crystal & space group & method & result & experimental value \\
\hline
γ′-tetrairon nitride & Pm-3m & DFT (LDA) & spin moment of Fe 2.80 μB & ordered moment = 3 μB (perovskite type, for Fe, Fe(e) site) \\
bismuth telluride iodide & P3m1 & DFT (r2SCAN) & cohesive energy 2.36 eV per atom & - \\